{"formula": "CaInNbO5", "sg": "C2/c", "case": "electrons", "xc": "HSE06+SOC", "Seebeck coefficient at 600 K (doping 1e+18 per cm³) [μV/K]": -542, "Seebeck coefficient at 600 K (doping 1e+19 per cm³) [μV/K]": -347, "Seebeck coefficient at 600 K (doping 1e+20 per cm³) [μV/K]": -175, "Seebeck coefficient at 600 K (doping 1e+21 per cm³) [μV/K]": -104}